First-principles data

## LiO (P42/mmc)
DFT (PBEsol) results
formation energy: -1.11 eV/atom
lab value: Li2O2 (P63/mmc): formation enthalpy = -634.3 kJ/mol (298.15 K)

## Ga2O3 (Pbcn), +1% biaxial strain parallel to (100)
HSE06 hybrid DFT results
calculated E_g^dir: 4.299 eV
lab value: unstrained Ga2O3 (β, C2/m): smallest direct gap = 4.9 eV (ARPES)

## In2AlGaN3As (Pm)
HSE06 hybrid DFT results
formation energy: -0.18 eV/atom

## Cs2Ag2SeTe (P-6m2)
SCAN+rVV10 results
remark: doubtful: the gap is so narrow that the bands may be inverted
CBM effective mass: 0.08 m_0

## MgSiF6 (R-3)
SevenNet-0 (machine-learned potential) results
Hill-averaged shear modulus G_H: 38.11 GPa
Young's modulus (Voigt–Reuss–Hill average): 85.80 GPa
C11: 81.27 GPa
C12: -7.26 GPa
C13: 27.44 GPa
C33: 105.9 GPa

## Ti3FeAl4 (P4/mmm)
LDA (VWN) results
average DOS within approximately ±0.2 eV of the Fermi level: 0.958 states/eV per atom

## YCo2P2 (I4/mmm), -2.4% biaxial strain parallel to (100)
r2SCAN meta-GGA results
cell volume per atom: 13.3 Å^3/atom

## Ba3SrNb2O9 (P-3m1), +3% uniaxial strain along [11-20]
HSE06 hybrid DFT results
calculated E_g: 4.31 eV

## Li3Lu3ZnAg2 (P-6)
HSE06 hybrid DFT results
average DOS within approximately ±0.4 eV of the Fermi level: 0.622 states/eV per atom
max. Γ phonon freq. (computed cell): 372.1 1/cm
ΔH_mix relative to LiLuZn (P-62m) and LiLuAg (P-62m): 1.043 meV atom⁻¹

## NbVAu2Al2 (C2/m)
r2SCAN meta-GGA results
magnetic moment: 0.31 Bohr magnetons per atom

## Pt2Rh3Au4 (Fmm2)
HSE06 hybrid DFT results
calculated E_g: 0.00 eV

## PdZr2 (I4/mcm)
HSE06 hybrid DFT results
remark: without LO-TO splitting
ω_max(Γ): 229 1/cm